| formula | space group | case | functional | remark | surface energy [J/m2] |
|---|---|---|---|---|---|
| Ag3Cd2BiO6 | C2/m | (010)-oriented surface, film 10.1 angstroms in thickness | r2SCAN | - | 0.63 |
| PaCl4 (protactinium(IV) chloride) | I41/amd | (001)-oriented surface, film 7.5 angstroms in thickness | r2SCAN | doubtful: it includes the strain energy of another functional's geometry | 0.18 |
| TaO (tantalum(II) oxide) | Pm-3m | (110)-oriented surface, film 15.8 angstroms in thickness | LDA | doubtful: it includes the strain energy of another functional's geometry | 3.10 |
| SrY3In2 | Pmc21 | (110)-oriented surface, film 14.0 angstroms in thickness | PET-OMAD-S (machine-learned potential) | - | 0.98 |
| MgZn2 | C2/c | (001) surface, 12.1 Å film | PBEsol | - | 0.58 |
| CaHfV2O8 | I-4m2 | (100) surface, 10.5 Å film | PBEsol | - | 0.48 |
| Sr2PdAuIn4 | Amm2 | (010)-oriented surface, film 4.6 angstroms in thickness | rev-vdW-DF2 | doubtful: it includes the strain energy of another functional's geometry | 0.89 |
| BaCuSF (barium copper sulfide fluoride) | P4/nmm | (100)-oriented surface, film 4.0 angstroms in thickness | r2SCAN | - | 0.63 |